Simulation summary

r²SCAN+rVV10 run on Rb4Ru2OCl10 (I4/mmm) finished: number of electrons in occupied 4p states per Rb atom = 6.0, normalized first moment of the occupied Rb 4p projected density of states about the VBM = -9.22 eV, number of electrons in occupied 4d states per Ru atom = 6.3, normalized first moment of the occupied Ru 4d projected density of states about the VBM = -2.69 eV, number of electrons in occupied 2p states per O atom = 4.5, normalized first moment of the occupied O 2p projected density of states about the VBM = -6.05 eV
r2SCAN meta-GGA run on orthorhombic La4NiCu3 (No. 25) finished: number of electrons in occupied 3d states per Cu atom = 9.7, EF-referenced center of mass of the occupied Cu 3d partial DOS = -3.25 eV
r2SCAN meta-GGA run on tetragonal CaAmV2O8 (No. 119) finished: number of electrons in occupied 2p states per O atom = 4.8, normalized first moment of the occupied O 2p projected density of states about the VBM = -2.37 eV
r2SCAN meta-GGA run on orthorhombic In3Ga2Sn3 (No. 71) finished: number of electrons in occupied 5s states per In atom = 1.4, EF-referenced center of mass of the occupied In 5s partial DOS = -4.39 eV, number of electrons in occupied 5p states per In atom = 1.6, EF-referenced center of mass of the occupied In 5p partial DOS = -4.14 eV, number of electrons in occupied 4s states per Ga atom = 1.4, EF-referenced center of mass of the occupied Ga 4s partial DOS = -5.11 eV
r2SCAN meta-GGA run on orthorhombic Ta2AuAl (No. 47) finished: number of electrons in occupied 5d states per Ta atom = 4.1, EF-referenced center of mass of the occupied Ta 5d partial DOS = -2.29 eV, number of electrons in occupied 5d states per Au atom = 9.4, EF-referenced center of mass of the occupied Au 5d partial DOS = -5.56 eV, number of electrons in occupied 3p states per Al atom = 2.4, EF-referenced center of mass of the occupied Al 3p partial DOS = -3.58 eV
r2SCAN meta-GGA run on CaC2-III (C2/m) finished: number of electrons in occupied 2p states per C atom = 3.3, normalized first moment of the occupied C 2p projected density of states about the VBM = -1.59 eV
r2SCAN meta-GGA run on hexagonal Zr3Ti3Ge2Si (No. 189) finished: number of electrons in occupied 4d states per Zr atom = 3.2, EF-referenced center of mass of the occupied Zr 4d partial DOS = -1.56 eV, number of electrons in occupied 3d states per Ti atom = 2.9, EF-referenced center of mass of the occupied Ti 3d partial DOS = -1.26 eV, number of electrons in occupied 4s states per Ge atom = 1.3, EF-referenced center of mass of the occupied Ge 4s partial DOS = -8.75 eV
r²SCAN+rVV10 run on rhombohedral HgGa2Se2 (No. 166) finished: number of electrons in occupied 5d states per Hg atom = 10, normalized first moment of the occupied Hg 5d projected density of states about the VBM = -5.11 eV, number of electrons in occupied 4s states per Ga atom = 1.1, normalized first moment of the occupied Ga 4s projected density of states about the VBM = -6.79 eV, number of electrons in occupied 4p states per Ga atom = 1.8, number of electrons in occupied 4p states per Se atom = 4.4
r2SCAN meta-GGA run on hexagonal Sc3Ni2IrSn3 (No. 189) finished: number of electrons in occupied 3d states per Sc atom = 1.9, EF-referenced center of mass of the occupied Sc 3d partial DOS = -2.03 eV, number of electrons in occupied 3d states per Ni atom = 8.9, EF-referenced center of mass of the occupied Ni 3d partial DOS = -1.81 eV, number of electrons in occupied 5d states per Ir atom = 8.2, EF-referenced center of mass of the occupied Ir 5d partial DOS = -2.92 eV
r2SCAN meta-GGA run on CaRhPdAs2 (I-4m2) finished: number of electrons in occupied 4p states per As atom = 3.7, EF-referenced center of mass of the occupied As 4p partial DOS = -4.46 eV
r2SCAN meta-GGA run on monoclinic Ba2Pd6ZnBi (No. 12) finished: number of electrons in occupied 5p states per Ba atom = 6.0, EF-referenced center of mass of the occupied Ba 5p partial DOS = -13.58 eV, number of electrons in occupied 4d states per Pd atom = 9.5, EF-referenced center of mass of the occupied Pd 4d partial DOS = -2.58 eV, number of electrons in occupied 3d states per Zn atom = 10, EF-referenced center of mass of the occupied Zn 3d partial DOS = -7.04 eV
r²SCAN+U run on monoclinic Sr2InMoO6 (No. 14) finished: number of electrons in occupied 5s states per In atom = 0.5, normalized first moment of the occupied In 5s projected density of states about the VBM = -6.99 eV, number of electrons in occupied 5p states per In atom = 0.7, normalized first moment of the occupied In 5p projected density of states about the VBM = -4.98 eV, number of electrons in occupied 4d states per Mo atom = 3.5, normalized first moment of the occupied Mo 4d projected density of states about the VBM = -4.98 eV